[PW91] Sr2OsH6 in #225: CBM effective mass = 0.76 m_0
[r2SCAN meta-GGA] CdZn3S3Se in #160: CBM effective mass = 0.17 m_0
[DFT (PBEsol)] ScAlO3 in R3c (remark: doubtful): CBM effective mass = 2.74 m_0
[r2SCAN meta-GGA] β-PbO in #57: CBM effective mass = 0.34 m_0
[AM05] Na2BiSbO6 in #146: CBM effective mass = 0.43 m_0
[DFT (PBEsol)] YNbO4 in #4: CBM effective mass = 1.46 m_0
[PBE+rVV10L] SnBiSbTe4 in #160 (remark: doubtful: the gap is so narrow that the bands may be inverted): CBM effective mass = 0.11 m_0
[DFT (PBE)] GaScAl2B2N6 in #8: CBM effective mass = 1.71 m_0
[DFT (PBE)] Sr3CaPb2Ti2O12 in #81: CBM effective mass = 0.40 m_0
[PBEsol+D3(BJ)] Mg3ZnSi2O8 in #164: CBM effective mass = 0.39 m_0
[DFT (PBE)] In2Al3PAs4 in #44: CBM effective mass = 0.10 m_0
[DFT (PBE)] Sn2PtSSe5 in #8, isolated sheet, 1-layer (remark: doubtful): CBM effective mass = 0.67 m_0
[DFT (PBE)] PbCdTeSO6 in #6: CBM effective mass = 1.07 m_0
[DFT (PBEsol)] GaAl4P5 in I-4 (remark: doubtful): CBM effective mass = 0.33 m_0
[DFT (PBEsol)] In4Al2PAs5 in #8: CBM effective mass = 0.04 m_0
[DFT (PBEsol)] Mg2Zn2Sn3GeO12 in #146: CBM effective mass = 0.23 m_0